DFT results

| crystal | space group | system | method | result |
|---|---|---|---|---|
| monoclinic SrZrGe2O7 | C2 | conduction electrons | HSE06 with spin–orbit coupling | absolute Seebeck coefficient S(T = 600 K) at doping level N = 1e+18 cm⁻³ -490 μV K⁻¹; absolute Seebeck coefficient S(T = 600 K) at doping level N = 1e+19 cm⁻³ -294 μV K⁻¹; absolute Seebeck coefficient S(T = 600 K) at doping level N = 1e+20 cm⁻³ -122 μV K⁻¹ |
| gamma-anhydrous calcium sulfate | P6_222 | - | DFT (r2SCAN) | average vibrational frequency of the calcium atoms 205 1/cm; average vibrational frequency of the sulfur atoms 693 1/cm; average vibrational frequency of the oxygen atoms 508 1/cm |